We ran r2SCAN on a Zn atom (bonded to 4 O; 3.39 Å from the defect) at an O vacancy holding one H (charge +1; as H on metal; the missing O was bonded to 4 Zn; nearest metals Zn at 1.9 Å, Zn at 2.0 Å, Zn at 2.0 Å, Zn at 2.6 Å and In at 3.0 Å) in amorphous In-Zn oxide (In:Zn = 1:5) (remark: such values missed their lab check; a learned potential made the glass) and found that its quadrupole coupling C_Q of ⁶⁷Zn is 18.8 MHz and its field-gradient asymmetry η is 0.16.